crystal & system & functional & remark & core-level Pd 3d5/2 binding energy (from the Fermi level, calibrated to one measured line) [eV] & core-level Pd 3d5/2 binding-energy shift (relative to the substrate's own line) [eV] \\
\hline
pristine palladium (111) substrate & surface Pd atom (bonded to 9 Pd, and to Si of the adsorbate; 0.1 Å above the adsorbate-free surface's top heavy atom) beside the adsorbed product of the step SiMe3(NMe2) → SiMe3* + NMe2*, θ = 0.95 nm⁻² & RPBE ΔSCF on r2SCAN+rVV10 geometries & its lab check passed, but had no case like this; the product may have lower forms & 335.85 & 0.77 \\